Relaxed structures from a DFT study of Si2Cl6 adsorbed on bare Ti(0001)

They can include metastable forms and reference structures, such as a clean host or a free molecule. Learned potentials proposed many of the starting structures, and made any amorphous part.

A slab (Cl6Si2Ti64, net moment 10.7 μB), relaxed in r2SCAN+rVV10 with the first 32 atoms held:
72
Lattice="11.7103 0 0 -5.8552 10.1414 0 0 0 28" pbc="T T F"
Ti 0 1.69 5
Ti 2.928 1.69 5
Ti 5.855 1.69 5
Ti 8.783 1.69 5
Ti -1.464 4.226 5
Ti 1.464 4.226 5
Ti 4.391 4.226 5
Ti 7.319 4.226 5
Ti -2.928 6.761 5
Ti 0 6.761 5
Ti 2.928 6.761 5
Ti 5.855 6.761 5
Ti -4.391 9.296 5
Ti -1.464 9.296 5
Ti 1.464 9.296 5
Ti 4.391 9.296 5
Ti 1.464 0.845 7.313
Ti 4.391 0.845 7.313
Ti 7.319 0.845 7.313
Ti 10.246 0.845 7.313
Ti 0 3.381 7.313
Ti 2.928 3.381 7.313
Ti 5.855 3.381 7.313
Ti 8.783 3.381 7.313
Ti -1.464 5.916 7.313
Ti 1.464 5.916 7.313
Ti 4.391 5.916 7.313
Ti 7.319 5.916 7.313
Ti -2.928 8.451 7.313
Ti 0 8.451 7.313
Ti 2.928 8.451 7.313
Ti 5.855 8.451 7.313
Ti 2.97 1.761 9.569
Ti -0.057 1.717 9.729
Ti 5.939 1.719 9.685
Ti 5.806 6.683 9.667
Ti -4.332 9.25 9.693
Ti 1.389 9.308 9.716
Ti 4.389 9.355 9.704
Ti -1.475 4.25 9.774
Ti 1.481 4.196 9.78
Ti 4.423 4.215 9.756
Ti 7.38 4.179 9.77
Ti 2.966 6.723 9.781
Ti -2.946 6.837 9.817
Ti 0.041 6.754 9.784
Ti -1.523 9.218 9.789
Ti 8.84 1.664 9.87
Ti 1.559 0.877 11.748
Ti 4.426 0.888 11.737
Ti 5.833 8.34 11.807
Ti 7.268 5.914 11.882
Ti 2.916 8.488 11.867
Ti 7.309 0.775 11.969
Ti 2.979 3.272 11.951
Ti 0.017 3.39 11.984
Ti 5.855 3.364 11.969
Ti -1.48 5.932 11.975
Ti 1.468 5.909 11.995
Ti 4.426 5.889 12.002
Ti 0.012 8.478 11.991
Ti 10.397 0.725 12.088
Ti 8.819 3.403 12.08
Ti -3.053 8.567 12.227
Si 2.821 1.257 13.729
Si -5.112 9.696 13.722
Cl -1.306 2.544 13.829
Cl 7.178 2.462 13.787
Cl 2.922 5.006 13.773
Cl -1.406 7.584 13.831
Cl 3.425 1.286 15.695
Cl -5.515 9.724 15.759

A slab (Cl6Si2Ti64, net moment 10.1 μB), relaxed in r2SCAN+rVV10 with the first 32 atoms held:
72
Lattice="11.7103 0 0 -5.8552 10.1414 0 0 0 28" pbc="T T F"
Ti 0 1.69 5
Ti 2.928 1.69 5
Ti 5.855 1.69 5
Ti 8.783 1.69 5
Ti -1.464 4.226 5
Ti 1.464 4.226 5
Ti 4.391 4.226 5
Ti 7.319 4.226 5
Ti -2.928 6.761 5
Ti 0 6.761 5
Ti 2.928 6.761 5
Ti 5.855 6.761 5
Ti -4.391 9.296 5
Ti -1.464 9.296 5
Ti 1.464 9.296 5
Ti 4.391 9.296 5
Ti 1.464 0.845 7.313
Ti 4.391 0.845 7.313
Ti 7.319 0.845 7.313
Ti 10.246 0.845 7.313
Ti 0 3.381 7.313
Ti 2.928 3.381 7.313
Ti 5.855 3.381 7.313
Ti 8.783 3.381 7.313
Ti -1.464 5.916 7.313
Ti 1.464 5.916 7.313
Ti 4.391 5.916 7.313
Ti 7.319 5.916 7.313
Ti -2.928 8.451 7.313
Ti 0 8.451 7.313
Ti 2.928 8.451 7.313
Ti 5.855 8.451 7.313
Ti 5.977 1.651 9.648
Ti 7.366 4.303 9.614
Ti -0.045 1.723 9.723
Ti 2.911 1.793 9.672
Ti -1.423 4.219 9.693
Ti 4.31 4.259 9.695
Ti -1.51 9.151 9.658
Ti 4.5 9.301 9.716
Ti 8.743 1.532 9.78
Ti 1.494 4.228 9.841
Ti -3.015 6.769 9.81
Ti 0.039 6.752 9.777
Ti 2.944 6.757 9.83
Ti -4.34 9.346 9.797
Ti 1.368 9.329 9.807
Ti 5.846 6.69 9.856
Ti 4.379 0.769 11.658
Ti 5.862 3.409 11.669
Ti 8.773 3.305 11.805
Ti 1.49 0.936 11.944
Ti 10.262 0.852 11.927
Ti -0.015 3.375 11.937
Ti -1.499 5.898 11.905
Ti 3.008 8.609 11.885
Ti 1.422 5.923 12.044
Ti -2.934 8.446 12.045
Ti -0.111 8.476 11.994
Ti 3.02 3.304 12.07
Ti 7.303 5.713 12.129
Ti 4.422 5.845 12.148
Ti 5.899 8.389 12.084
Ti 7.199 0.874 12.316
Si 5.144 2.006 13.687
Si 7.265 3.143 13.783
Cl 1.52 8.837 13.816
Cl -4.31 9.507 13.826
Cl 2.789 5.069 13.873
Cl 5.857 6.69 13.935
Cl 4.313 1.942 15.597
Cl 7.577 3.797 15.735

A slab (Cl6Si2Ti64, net moment 7.3 μB), relaxed in r2SCAN+rVV10 with the first 32 atoms held:
72
Lattice="11.7103 0 0 -5.8552 10.1414 0 0 0 28" pbc="T T F"
Ti 0 1.69 5
Ti 2.928 1.69 5
Ti 5.855 1.69 5
Ti 8.783 1.69 5
Ti -1.464 4.226 5
Ti 1.464 4.226 5
Ti 4.391 4.226 5
Ti 7.319 4.226 5
Ti -2.928 6.761 5
Ti 0 6.761 5
Ti 2.928 6.761 5
Ti 5.855 6.761 5
Ti -4.391 9.296 5
Ti -1.464 9.296 5
Ti 1.464 9.296 5
Ti 4.391 9.296 5
Ti 1.464 0.845 7.313
Ti 4.391 0.845 7.313
Ti 7.319 0.845 7.313
Ti 10.246 0.845 7.313
Ti 0 3.381 7.313
Ti 2.928 3.381 7.313
Ti 5.855 3.381 7.313
Ti 8.783 3.381 7.313
Ti -1.464 5.916 7.313
Ti 1.464 5.916 7.313
Ti 4.391 5.916 7.313
Ti 7.319 5.916 7.313
Ti -2.928 8.451 7.313
Ti 0 8.451 7.313
Ti 2.928 8.451 7.313
Ti 5.855 8.451 7.313
Ti -0.035 1.592 9.72
Ti 5.836 1.719 9.701
Ti 8.83 1.744 9.726
Ti 1.551 4.235 9.651
Ti -1.595 4.335 9.71
Ti 5.879 6.819 9.683
Ti -1.428 9.299 9.7
Ti 1.489 9.256 9.742
Ti 2.797 1.665 9.808
Ti 4.443 4.178 9.757
Ti 7.307 4.177 9.792
Ti 0.02 6.653 9.798
Ti 2.906 6.719 9.75
Ti -2.849 6.851 9.778
Ti 4.328 9.206 9.782
Ti -4.415 9.358 9.848
Ti -0.031 3.473 11.691
Ti 7.316 0.83 11.834
Ti 4.397 0.851 11.828
Ti 7.35 5.988 11.837
Ti 4.517 5.929 11.907
Ti -0.021 8.394 11.907
Ti 10.187 0.684 11.989
Ti 5.917 3.301 12.018
Ti 8.885 3.295 12.04
Ti 3.039 3.433 12.018
Ti 1.497 5.796 11.988
Ti 2.842 8.336 12.015
Ti -2.888 8.621 11.998
Ti -1.456 5.927 12.097
Ti 5.875 8.464 12.1
Ti 1.348 1.121 12.343
Si -0.815 2.3 13.752
Si 1.26 3.643 13.802
Cl 4.642 4.313 13.812
Cl 8.59 5.115 13.777
Cl 4.181 9.115 13.859
Cl -4.242 9.283 13.915
Cl 10.313 2.266 15.745
Cl 1.516 4.224 15.774

A slab (Cl6Si2Ti64, net moment 9.6 μB), relaxed in r2SCAN+rVV10 with the first 32 atoms held:
72
Lattice="11.7103 0 0 -5.8552 10.1414 0 0 0 28" pbc="T T F"
Ti 0 1.69 5
Ti 2.928 1.69 5
Ti 5.855 1.69 5
Ti 8.783 1.69 5
Ti -1.464 4.226 5
Ti 1.464 4.226 5
Ti 4.391 4.226 5
Ti 7.319 4.226 5
Ti -2.928 6.761 5
Ti 0 6.761 5
Ti 2.928 6.761 5
Ti 5.855 6.761 5
Ti -4.391 9.296 5
Ti -1.464 9.296 5
Ti 1.464 9.296 5
Ti 4.391 9.296 5
Ti 1.464 0.845 7.313
Ti 4.391 0.845 7.313
Ti 7.319 0.845 7.313
Ti 10.246 0.845 7.313
Ti 0 3.381 7.313
Ti 2.928 3.381 7.313
Ti 5.855 3.381 7.313
Ti 8.783 3.381 7.313
Ti -1.464 5.916 7.313
Ti 1.464 5.916 7.313
Ti 4.391 5.916 7.313
Ti 7.319 5.916 7.313
Ti -2.928 8.451 7.313
Ti 0 8.451 7.313
Ti 2.928 8.451 7.313
Ti 5.855 8.451 7.313
Ti 2.956 1.695 9.622
Ti -1.471 4.085 9.646
Ti 5.862 1.658 9.667
Ti 4.377 4.217 9.75
Ti -3.1 6.783 9.69
Ti 0.176 6.861 9.655
Ti -4.307 9.283 9.747
Ti 4.451 9.346 9.682
Ti 1.404 9.352 9.701
Ti 8.735 1.701 9.758
Ti 0.068 1.812 9.796
Ti 1.347 4.342 9.836
Ti 7.373 4.271 9.802
Ti 2.954 6.741 9.764
Ti 5.831 6.698 9.812
Ti -1.492 9.118 9.807
Ti -1.382 5.946 11.537
Ti 1.538 0.825 11.775
Ti 4.351 0.814 11.866
Ti 7.299 0.861 11.893
Ti 10.281 0.863 11.912
Ti 2.814 3.276 11.895
Ti 5.835 3.254 11.9
Ti 5.869 8.509 11.912
Ti 2.923 8.56 11.851
Ti 8.782 3.437 12.035
Ti 4.34 5.848 12.007
Ti 0.07 8.452 12.084
Ti -0.066 3.621 12.174
Ti 7.261 5.852 12.205
Ti -2.798 8.23 12.205
Ti 1.555 6.031 12.272
Cl 10.252 2.311 13.834
Cl 5.609 4.755 13.807
Si -2.456 5.441 13.758
Si -0.468 6.459 13.831
Cl 3.29 7.149 13.815
Cl 1.741 4.008 13.92
Cl 7.058 7.893 13.886
Cl -1.413 9.581 13.867

A slab (Cl6Si2Ti64, net moment 0.6 μB), relaxed in r2SCAN+rVV10 with the first 32 atoms held:
72
Lattice="11.7103 0 0 -5.8552 10.1414 0 0 0 28" pbc="T T F"
Ti 0 1.69 5
Ti 2.928 1.69 5
Ti 5.855 1.69 5
Ti 8.783 1.69 5
Ti -1.464 4.226 5
Ti 1.464 4.226 5
Ti 4.391 4.226 5
Ti 7.319 4.226 5
Ti -2.928 6.761 5
Ti 0 6.761 5
Ti 2.928 6.761 5
Ti 5.855 6.761 5
Ti -4.391 9.296 5
Ti -1.464 9.296 5
Ti 1.464 9.296 5
Ti 4.391 9.296 5
Ti 1.464 0.845 7.313
Ti 4.391 0.845 7.313
Ti 7.319 0.845 7.313
Ti 10.246 0.845 7.313
Ti 0 3.381 7.313
Ti 2.928 3.381 7.313
Ti 5.855 3.381 7.313
Ti 8.783 3.381 7.313
Ti -1.464 5.916 7.313
Ti 1.464 5.916 7.313
Ti 4.391 5.916 7.313
Ti 7.319 5.916 7.313
Ti -2.928 8.451 7.313
Ti 0 8.451 7.313
Ti 2.928 8.451 7.313
Ti 5.855 8.451 7.313
Ti -0.002 1.69 9.82
Ti 2.906 1.666 9.768
Ti 5.859 1.718 9.761
Ti 8.808 1.662 9.767
Ti -1.427 4.218 9.767
Ti 1.434 4.213 9.769
Ti 4.399 4.227 9.765
Ti 7.311 4.229 9.764
Ti -2.95 6.744 9.761
Ti 2.954 6.746 9.761
Ti 0.001 6.794 9.766
Ti 5.858 6.753 9.765
Ti -4.381 9.327 9.767
Ti -1.433 9.278 9.767
Ti 1.435 9.279 9.765
Ti 4.387 9.329 9.768
Ti 4.396 0.843 11.938
Ti 7.312 0.842 11.938
Ti 2.932 3.384 11.926
Ti 8.776 3.384 11.919
Ti -1.464 5.923 11.94
Ti 1.462 5.922 11.937
Ti -2.924 8.448 11.938
Ti 2.921 8.449 11.937
Ti 5.854 8.445 11.924
Ti 1.461 0.846 12.042
Ti 10.244 0.846 12.047
Ti -0.002 3.381 12.046
Ti 5.854 3.387 11.981
Ti 4.396 5.913 11.98
Ti 7.313 5.913 11.981
Ti -0.001 8.451 12.013
Cl 10.025 0.723 14.935
Cl -0.01 3.623 14.946
Cl 1.663 0.724 14.952
Si -0.014 1.69 15.644
Si -0.029 1.684 17.971
Cl 1.63 2.644 18.644
Cl 10.011 2.641 18.622
Cl 5.823 9.901 18.622

A slab (Cl6Si2Ti64, net moment 0.6 μB), relaxed in r2SCAN+rVV10 with the first 32 atoms held:
72
Lattice="11.7103 0 0 -5.8552 10.1414 0 0 0 28" pbc="T T F"
Ti 0 1.69 5
Ti 2.928 1.69 5
Ti 5.855 1.69 5
Ti 8.783 1.69 5
Ti -1.464 4.226 5
Ti 1.464 4.226 5
Ti 4.391 4.226 5
Ti 7.319 4.226 5
Ti -2.928 6.761 5
Ti 0 6.761 5
Ti 2.928 6.761 5
Ti 5.855 6.761 5
Ti -4.391 9.296 5
Ti -1.464 9.296 5
Ti 1.464 9.296 5
Ti 4.391 9.296 5
Ti 1.464 0.845 7.313
Ti 4.391 0.845 7.313
Ti 7.319 0.845 7.313
Ti 10.246 0.845 7.313
Ti 0 3.381 7.313
Ti 2.928 3.381 7.313
Ti 5.855 3.381 7.313
Ti 8.783 3.381 7.313
Ti -1.464 5.916 7.313
Ti 1.464 5.916 7.313
Ti 4.391 5.916 7.313
Ti 7.319 5.916 7.313
Ti -2.928 8.451 7.313
Ti 0 8.451 7.313
Ti 2.928 8.451 7.313
Ti 5.855 8.451 7.313
Ti 5.887 1.69 9.749
Ti 0.019 1.659 9.78
Ti 2.889 1.715 9.798
Ti 8.789 1.694 9.766
Ti -1.455 4.222 9.754
Ti 1.503 4.225 9.78
Ti 4.362 4.183 9.782
Ti 7.316 4.247 9.773
Ti 5.882 6.745 9.763
Ti -2.947 6.756 9.773
Ti 0.001 6.755 9.765
Ti 2.93 6.786 9.762
Ti -4.368 9.343 9.781
Ti -1.448 9.269 9.75
Ti 1.469 9.294 9.783
Ti 4.372 9.285 9.762
Ti 4.401 0.841 11.901
Ti -0.003 3.384 11.939
Ti 4.391 5.91 11.933
Ti 5.861 8.456 11.932
Ti 7.328 0.844 11.977
Ti 10.243 0.84 11.955
Ti 5.86 3.377 11.953
Ti 8.78 3.385 11.952
Ti -1.468 5.919 11.952
Ti 1.468 5.923 11.953
Ti 7.32 5.916 12.003
Ti 0.007 8.445 11.976
Ti -2.921 8.451 11.954
Ti 2.929 8.452 11.993
Ti 1.466 0.854 12.065
Ti 2.922 3.377 12.068
Cl 1.568 0.539 14.965
Cl 3.258 3.447 14.961
Cl -0.859 3.903 15.292
Si 2.129 2.159 16.113
Si 0.232 3.262 16.894
Cl 3.254 1.511 17.673
Cl -0.864 1.968 18.013
Cl 0.815 4.848 18.023

A slab (Cl6Si2Ti64, net moment 9.6 μB), relaxed in rev-vdW-DF2 with the first 32 atoms held:
72
Lattice="11.6682 0 0 -5.8341 10.1049 0 0 0 27.8992" pbc="T T F"
Ti 0 1.684 4.982
Ti 2.917 1.684 4.982
Ti 5.834 1.684 4.982
Ti 8.751 1.684 4.982
Ti -1.459 4.211 4.982
Ti 1.459 4.211 4.982
Ti 4.375 4.211 4.982
Ti 7.293 4.211 4.982
Ti -2.917 6.737 4.982
Ti 0 6.737 4.982
Ti 2.917 6.737 4.982
Ti 5.834 6.737 4.982
Ti -4.375 9.262 4.982
Ti -1.459 9.262 4.982
Ti 1.459 9.262 4.982
Ti 4.375 9.262 4.982
Ti 1.459 0.842 7.287
Ti 4.375 0.842 7.287
Ti 7.293 0.842 7.287
Ti 10.209 0.842 7.287
Ti 0 3.369 7.287
Ti 2.918 3.369 7.287
Ti 5.834 3.369 7.287
Ti 8.751 3.369 7.287
Ti -1.459 5.895 7.287
Ti 1.459 5.895 7.287
Ti 4.375 5.895 7.287
Ti 7.293 5.895 7.287
Ti -2.917 8.421 7.287
Ti 0 8.421 7.287
Ti 2.918 8.421 7.287
Ti 5.834 8.421 7.287
Ti -0.008 1.689 9.584
Ti 5.821 1.658 9.619
Ti -2.902 6.76 9.619
Ti 2.885 6.755 9.614
Ti 2.924 1.709 9.693
Ti 8.732 1.711 9.69
Ti -1.49 4.211 9.691
Ti 1.473 4.206 9.691
Ti 4.359 4.22 9.657
Ti 7.295 4.211 9.651
Ti -0.007 6.668 9.706
Ti 5.819 6.747 9.658
Ti -4.395 9.245 9.693
Ti -1.528 9.303 9.706
Ti 1.514 9.303 9.706
Ti 4.386 9.251 9.691
Ti 5.833 3.346 11.794
Ti 4.354 5.907 11.809
Ti 7.31 5.907 11.797
Ti 0 8.421 11.764
Ti 1.431 0.859 11.862
Ti 4.448 0.89 11.885
Ti 7.219 0.896 11.88
Ti 10.235 0.857 11.862
Ti 0.001 3.339 11.865
Ti 2.965 3.392 11.881
Ti 8.705 3.394 11.88
Ti -1.542 5.93 11.879
Ti 1.545 5.926 11.874
Ti -2.923 8.333 11.884
Ti 2.933 8.33 11.874
Ti 5.837 8.369 11.882
Cl 0.001 5.174 13.639
Cl 2.815 10.043 13.639
Cl -2.829 10.053 13.645
Si -0.005 1.685 13.747
Si 0.01 1.647 16.07
Cl 1.707 2.556 16.814
Cl 10.037 2.637 16.837
Cl 5.802 9.81 16.773

A slab (Cl6Si2Ti64, net moment 3.1 μB), relaxed in vdW-DF2 with the first 32 atoms held:
72
Lattice="11.8977 0 0 -5.9488 10.3037 0 0 0 28.448" pbc="T T F"
Ti 0 1.717 5.08
Ti 2.975 1.717 5.08
Ti 5.949 1.717 5.08
Ti 8.924 1.717 5.08
Ti -1.487 4.294 5.08
Ti 1.487 4.294 5.08
Ti 4.461 4.294 5.08
Ti 7.436 4.294 5.08
Ti -2.975 6.869 5.08
Ti 0 6.869 5.08
Ti 2.975 6.869 5.08
Ti 5.949 6.869 5.08
Ti -4.461 9.445 5.08
Ti -1.487 9.445 5.08
Ti 1.487 9.445 5.08
Ti 4.461 9.445 5.08
Ti 1.487 0.859 7.43
Ti 4.461 0.859 7.43
Ti 7.436 0.859 7.43
Ti 10.41 0.859 7.43
Ti 0 3.435 7.43
Ti 2.975 3.435 7.43
Ti 5.949 3.435 7.43
Ti 8.924 3.435 7.43
Ti -1.487 6.011 7.43
Ti 1.487 6.011 7.43
Ti 4.461 6.011 7.43
Ti 7.436 6.011 7.43
Ti -2.975 8.586 7.43
Ti 0 8.586 7.43
Ti 2.975 8.586 7.43
Ti 5.949 8.586 7.43
Ti -0.007 1.719 9.786
Ti 5.939 1.701 9.806
Ti 4.454 4.301 9.835
Ti 7.434 4.291 9.83
Ti -2.963 6.89 9.807
Ti 2.951 6.884 9.804
Ti 5.936 6.872 9.834
Ti 2.975 1.732 9.886
Ti 8.916 1.733 9.885
Ti -1.508 4.299 9.883
Ti 1.496 4.294 9.883
Ti -0.004 6.802 9.902
Ti -4.47 9.437 9.886
Ti 4.466 9.443 9.886
Ti -1.552 9.483 9.902
Ti 1.543 9.484 9.901
Ti 5.949 3.417 12.027
Ti 4.444 6.021 12.035
Ti 7.453 6.02 12.022
Ti 0.002 8.587 11.994
Ti 1.455 0.877 12.118
Ti 4.546 0.92 12.119
Ti 7.353 0.924 12.115
Ti 10.443 0.876 12.123
Ti 0.001 3.402 12.112
Ti 3.032 3.465 12.088
Ti 8.87 3.468 12.088
Ti 1.588 6.049 12.114
Ti -1.584 6.053 12.118
Ti -2.983 8.485 12.123
Ti 2.993 8.483 12.114
Ti 5.954 8.52 12.086
Cl 0.003 5.336 13.941
Cl -2.824 10.221 13.947
Cl 2.814 10.212 13.943
Si -0.001 1.727 14.023
Si 0.072 1.787 16.367
Cl 1.736 2.866 17.038
Cl 10.261 2.702 17.156
Cl -5.754 10.166 17.177

A slab (Cl6Si2Ti64, net moment 9.2 μB), relaxed in rev-vdW-DF2 with the first 32 atoms held:
72
Lattice="11.6682 0 0 -5.8341 10.1049 0 0 0 27.8992" pbc="T T F"
Ti 0 1.684 4.982
Ti 2.917 1.684 4.982
Ti 5.834 1.684 4.982
Ti 8.751 1.684 4.982
Ti -1.459 4.211 4.982
Ti 1.459 4.211 4.982
Ti 4.375 4.211 4.982
Ti 7.293 4.211 4.982
Ti -2.917 6.737 4.982
Ti 0 6.737 4.982
Ti 2.917 6.737 4.982
Ti 5.834 6.737 4.982
Ti -4.375 9.262 4.982
Ti -1.459 9.262 4.982
Ti 1.459 9.262 4.982
Ti 4.375 9.262 4.982
Ti 1.459 0.842 7.287
Ti 4.375 0.842 7.287
Ti 7.293 0.842 7.287
Ti 10.209 0.842 7.287
Ti 0 3.369 7.287
Ti 2.918 3.369 7.287
Ti 5.834 3.369 7.287
Ti 8.751 3.369 7.287
Ti -1.459 5.895 7.287
Ti 1.459 5.895 7.287
Ti 4.375 5.895 7.287
Ti 7.293 5.895 7.287
Ti -2.917 8.421 7.287
Ti 0 8.421 7.287
Ti 2.918 8.421 7.287
Ti 5.834 8.421 7.287
Ti 0.039 1.701 9.554
Ti 4.371 4.009 9.606
Ti -2.866 6.768 9.57
Ti 2.71 6.781 9.583
Ti 5.951 6.824 9.562
Ti -1.492 9.25 9.577
Ti 2.848 1.656 9.685
Ti 5.927 1.747 9.713
Ti 8.752 1.698 9.735
Ti 7.153 4.22 9.723
Ti -1.562 4.261 9.68
Ti 1.519 4.289 9.693
Ti 0.01 6.631 9.725
Ti 4.343 9.075 9.727
Ti 1.476 9.343 9.705
Ti -4.505 9.302 9.777
Ti 4.346 5.939 11.422
Ti 10.368 0.764 11.746
Ti -0.034 3.31 11.746
Ti 4.471 0.787 11.752
Ti 7.39 5.959 11.791
Ti -2.917 8.447 11.849
Ti -0.083 8.432 11.803
Ti 7.264 0.822 11.945
Ti 1.339 0.883 11.912
Ti 2.844 3.415 11.917
Ti 8.733 3.439 11.916
Ti -1.541 5.994 11.867
Ti 2.934 8.213 11.972
Ti 5.766 3.593 12.17
Ti 1.467 5.813 12.187
Ti 5.841 8.313 12.173
Si 5.759 5.913 13.646
Cl 4.145 2.225 13.674
Cl -0.466 4.783 13.665
Si 3.479 5.47 13.705
Cl 4.134 9.514 13.737
Cl 7.487 2.409 13.766
Cl 1.167 7.927 13.762
Cl -4.083 9.447 13.767

A slab (Cl6Si2Ti64, net moment 2.4 μB), relaxed in vdW-DF2 with the first 32 atoms held:
72
Lattice="11.8977 0 0 -5.9488 10.3037 0 0 0 28.448" pbc="T T F"
Ti 0 1.717 5.08
Ti 2.975 1.717 5.08
Ti 5.949 1.717 5.08
Ti 8.924 1.717 5.08
Ti -1.487 4.294 5.08
Ti 1.487 4.294 5.08
Ti 4.461 4.294 5.08
Ti 7.436 4.294 5.08
Ti -2.975 6.869 5.08
Ti 0 6.869 5.08
Ti 2.975 6.869 5.08
Ti 5.949 6.869 5.08
Ti -4.461 9.445 5.08
Ti -1.487 9.445 5.08
Ti 1.487 9.445 5.08
Ti 4.461 9.445 5.08
Ti 1.487 0.859 7.43
Ti 4.461 0.859 7.43
Ti 7.436 0.859 7.43
Ti 10.41 0.859 7.43
Ti 0 3.435 7.43
Ti 2.975 3.435 7.43
Ti 5.949 3.435 7.43
Ti 8.924 3.435 7.43
Ti -1.487 6.011 7.43
Ti 1.487 6.011 7.43
Ti 4.461 6.011 7.43
Ti 7.436 6.011 7.43
Ti -2.975 8.586 7.43
Ti 0 8.586 7.43
Ti 2.975 8.586 7.43
Ti 5.949 8.586 7.43
Ti 0.026 1.745 9.745
Ti 4.468 4.104 9.795
Ti -2.914 6.879 9.767
Ti 2.784 6.904 9.779
Ti 6.078 6.952 9.754
Ti -1.531 9.435 9.772
Ti 2.906 1.714 9.883
Ti 8.913 1.688 9.916
Ti 6.032 1.77 9.887
Ti -1.558 4.326 9.867
Ti 7.315 4.298 9.891
Ti 1.547 4.374 9.899
Ti 0.012 6.764 9.94
Ti 4.445 9.263 9.928
Ti 1.49 9.488 9.886
Ti -4.573 9.487 9.961
Ti 4.447 6.056 11.684
Ti 4.544 0.799 11.985
Ti 10.576 0.805 11.996
Ti -0.006 3.379 12.005
Ti 7.527 6.04 12.043
Ti -0.112 8.602 12.047
Ti 1.372 0.92 12.126
Ti 8.912 3.464 12.108
Ti -1.575 6.066 12.119
Ti -2.976 8.56 12.071
Ti 7.37 0.811 12.151
Ti 2.929 3.512 12.163
Ti 3 8.399 12.203
Ti 5.907 3.631 12.335
Ti 5.953 8.435 12.375
Ti 1.559 5.94 12.456
Si 5.879 5.983 13.931
Cl 4.257 2.275 13.963
Cl 7.709 2.393 14.037
Cl -0.406 4.92 13.985
Si 3.56 5.68 14.039
Cl -4.084 9.668 14.031
Cl 4.266 9.713 14.031
Cl 1.149 8.197 14.068
